a shorted capacitor of polar (Pca21) HfO2 (111) between Ru(0001) electrodes, 6 cation planes thick, hcp Ru strained to fit the film, abrupt single-domain model, polarization counted from cubic fluorite, with 1/2 O added and 1/2 H added for each outermost cation at its top interface, polarized toward the top interface by RPBE on r2SCAN+rVV10 geometries (remark: not checked against measurements; includes any change in the interface's reconstruction) → interface hydroxylation energy vs. O<sub>2</sub> and H<sub>2</sub> at 0 K, without corrections -2.21 eV per OH added
short-circuited TiN(111)/HfO<sub>2</sub>(001)/TiN(111) capacitor with a polar Pca2_1 film and Ti-terminated electrodes, 8 cation planes thick, rock-salt TiN strained to fit the film, abrupt single-domain model, polarization counted from cubic fluorite, with 1/2 O added and 1/2 H added for each outermost cation at its top interface, polarized away from the top interface by spin-polarized r2SCAN+rVV10 on geometries relaxed without spin (remark: not checked against measurements; includes any change in the interface's reconstruction) → interface hydroxylation energy vs. O<sub>2</sub> and H<sub>2</sub> at 0 K, without corrections -6.10 eV per OH added